Simulation summary

DFT-PBEsol gives Y substituting for Sr in Sr3Pt [P312] (1 in 18) a substitution energy of 0.26 eV. BEEF-vdW predicts that a (010)-oriented surface of vanadium molybdenum arsenide (VMoAs4) [Cm] (t_film = 6.5 Å) has a work function of 4.86 eV. r2SCAN+D3(BJ)-ATM gives a B substitutional on O in Zr6NO [P-31c] (sublattice concentration 1/4) a density of states within about 0.4 eV of the Fermi level of 0.696 states/eV per atom. r2SCAN+SOC predicts that VW2GeSi5 [I4mm] has a computed band gap of 0.00 eV. DFT-HSE06 gives barium strontium tantalum nitride (BaSr2TaN3) [Amm2] a mean distance from Ba to its 4 nearest neighbours of 2.788 Å. DFT-HSE06 gives a neutral Pd vacancy in Y2Pd2Ga [P4/mbm] (30-atom cell) a density of states within about 0.4 eV of the Fermi level of 0.456 states/eV per atom. DFT-HSE06 predicts that a C substitutional on N (site 5 of 6) in hafnium zirconium niobium nitride (HfZr4NbN6) [P3m1] (sublattice concentration 1/18) (remark: doubtful) has a substitution energy of 0.83 eV. vdW-DF gives a (101)-oriented surface of gold copper germanide (Au5Cu4Ge) [P4/mmm] (t_film = 6.1 Å) (remark: doubtful: it includes the strain energy of another functional's geometry) a surface energy of 1.02 J/m2.